Calculated properties

Calculations on Mo substituting for Hf in HfRh3 in Pm-3m (1 in 8) with PBE yield a lattice constant a of 3.928 Å, a mean distance from the doped site to its 12 nearest neighbours of 2.728 Å and a change in volume per atom of -0.894 %. Measurements on NbB2 (P6/mmm) find a work function of 3.65 eV (probably effective work function, thermionic emission). Calculations on a (112̄0)-oriented surface of hexagonal niobium diboride (7.7 Å film) with PBEsol yield a work function of 4.72 eV.